* orthorhombic SiC (carborundum) (space group Imm2), -1.6% biaxial strain in the (100) plane: GW (G₀W₀@r2SCAN) calculated energy band gap 1.39 eV; vs experimental value: unstrained SiC (4H, P63mc): band gap 3.23 eV (300 K)
* triclinic ordered Ba₀.₅Sr₀.₅Zn₀.₅Cd₁.₅AlSi (space group P1): HSE06 cell volume per atom 23.3 Å3/atom
* monoclinic ordered Ba₂Sn₀.₅Si₀.₅O₄ (space group Pm): r2SCAN (remark: doubtful: the cell and its end members may not have kept one structure) mixing energy relative to Ba₂SiO₄ and Ba₂SnO₄ in the P21/m structure 24.35 meV atom⁻¹
* orthorhombic V₅FeRu₂ (space group Cmmm): PBEsol cell volume per atom 12.6 Å3/atom
* orthorhombic Nb (niobium metal) (space group Fddd), +0.75% biaxial strain in the (010) plane: PET-OMAD-S (machine-learned potential) E_strained − E_unstrained 1.050 meV atom⁻¹, direction-averaged in-plane stress σip (positive for tension) 1.208 GPa
* monoclinic Al₄N₃P (space group Pm), +3% biaxial strain in the (001) plane, other dimensions held: HSE06 (remark: without LO-TO splitting) ω_max(Γ) 689 cm⁻¹
* monoclinic SrOBr (space group C2/m): rVV10 lowest zone-center optical phonon frequency (negative if imaginary) 58.23 cm⁻¹
* cubic Ti₃TaO (space group Pm-3m): LDA (VWN)+SOC N(E) within ~0.2 eV of EF 0.865 states/eV per atom
* hexagonal Ti₃N (space group P6₃22): PBEsol (remark: without LO-TO splitting) ω_max(Γ) 601 cm⁻¹
* CaAgZnSi2 (space group I-4m2), +1.5% biaxial strain in the (001) plane: OFR2 N(E) within ~0.2 eV of EF 0.209 states/eV per atom, E_strained − E_unstrained 3.177 meV atom⁻¹, direction-averaged in-plane stress σip (positive for tension) 2.158 GPa
* monoclinic Cd₃BiClI₂ (space group Pm): EV93 electron effective mass 0.10 m₀
* SrAgIrGe2 (space group I-4m2): r2SCAN bulk resistivity × MFP, c direction 15.41 10⁻¹⁶ Ω m²
* ZrAu (space group P4/nmm): LAK N(E) within ~0.2 eV of EF 0.504 states/eV per atom, average vF 4.822 10⁵ m/s
* orthorhombic KVBrCl₅ (space group Imm2): r2SCAN crystallographic density Dx 2.451 g/cm³, mean nearest-neighbor separation 2.430 angstrom, cell parameter a 6.821 angstrom, b-axis lattice constant 6.884 angstrom, c-axis lattice parameter 10.02 angstrom, average distance from Cl to the nearest atom 2.258 angstrom
* cubic ordered Ti₃In₀.₅Ga₀.₅N (space group Fm-3m): HSE06 N(E) within ~0.4 eV of EF 0.783 states/eV per atom, maximum zone-centre phonon frequency ω_max of the modelled cell 615.5 cm⁻¹
* orthorhombic Na₂PtP₂ (space group Cmcm): PET-OMAD-S (machine-learned potential) cell volume per atom 20.8 Å3/atom